Simulation summary

crystal	symmetry	case	theory	result
Fe5Al4Si	P4/mmm	species: H2O	r²SCAN	energy release (−ΔE) on reactive uptake of H2O 2.95 eV per molecule; H2O uptake by weight in the first reaction step 7.9 %
tetragonal Ge1 Ni1 O6 Te1	P42nm	species: H2O	r²SCAN+U+rVV10	energy release (−ΔE) on reactive uptake of H2O 0.71 eV per molecule; H2O uptake by weight in the first reaction step 0.00 %
TaPd6Cd	P4/mmm	species: H2O O2	r²SCAN	energy release (−ΔE) on reactive uptake of H2O 1.21 eV per molecule; H2O uptake by weight in the first reaction step 4.8 %; energy release (−ΔE) on reactive uptake of O2 6.80 eV per molecule; O2 uptake by weight in the first reaction step 2.7 %